DFT results

| Crystal | Space group | System | Method | Result |
|---|---|---|---|---|
| hexagonal RuO₃ | P6₃22 | point defect Cl_O, substitution level 1/18 | LDA | near-Fermi-level density of states (DOS, window half-width ≈ 0.4 eV) 0.505 states/eV per atom |
| tetragonal Ni₄Co₅ | I4/mmm | point defect V_Co× (next to 6 Co and 6 Ni), supercell size: 27 atoms | r²SCAN | near-Fermi-level density of states (DOS, window half-width ≈ 0.4 eV) 0.968 states/eV per atom; spin polarization P close to the Fermi level -72.29 %; net spin magnetic moment per cell 34.57 μB; max. atomic spin moment m_s 2.055 μB |
| monoclinic SnIn₃Au₄Sb₄ | Cm | - | r²SCAN | near-Fermi-level density of states (DOS, window half-width ≈ 0.4 eV) 0.341 states/eV per atom |
| T′-CuLa₂O₄ | I4/mmm | point defect Cd_La, substitution level 1/10 | BEEF-vdW | near-Fermi-level density of states (DOS, window half-width ≈ 0.4 eV) 0.560 states/eV per atom |
| tetragonal CoRh₂ScB | P4/mmm | point defect Mn_Rh, substitution level 1/12 | LDA | near-Fermi-level density of states (DOS, window half-width ≈ 0.4 eV) 0.703 states/eV per atom; spin polarization P close to the Fermi level -35.21 %; net spin magnetic moment per cell 7.285 μB; max. atomic spin moment m_s 2.481 μB |
| trigonal Hf₃S₄Te₂ | P3̄m1 | point defect Hᵢ×, supercell size: 36 atoms | HSE06+D3(BJ) | near-Fermi-level density of states (DOS, window half-width ≈ 0.4 eV) 0.189 states/eV per atom |
| hexagonal ScTe | P6₃/mmc | point defect Au_Sc, substitution level 1/16 | SCAN+rVV10 | near-Fermi-level density of states (DOS, window half-width ≈ 0.4 eV) 0.625 states/eV per atom |
| tetragonal Pt₃RuY₄ | P4/mmm | point defect Ru_Y× (14-fold site), supercell size: 32 atoms | r²SCAN | near-Fermi-level density of states (DOS, window half-width ≈ 0.4 eV) 0.609 states/eV per atom |
| trigonal Ti₂Hf₄CN₅ | P3m1 | point defect V_C×, supercell size: 48 atoms | HSE06 | near-Fermi-level density of states (DOS, window half-width ≈ 0.4 eV) 0.268 states/eV per atom |
| LaPt4Ag | F-43m | Cu substituting for Pt, 1 in 16 | HSE06 | near-Fermi-level density of states (DOS, window half-width ≈ 0.4 eV) 0.480 states/eV per atom |
| orthorhombic AlPtMo₅Ti | Pmm2 | point defect Al_Ti×, supercell size: 32 atoms | SOGGA | near-Fermi-level density of states (DOS, window half-width ≈ 0.4 eV) 0.879 states/eV per atom |
| orthorhombic Sc₃Mg₅ | Cmmm | point defect Ta_Sc (14-fold site), substitution level 1/12 | LDA | near-Fermi-level density of states (DOS, window half-width ≈ 0.4 eV) 0.887 states/eV per atom |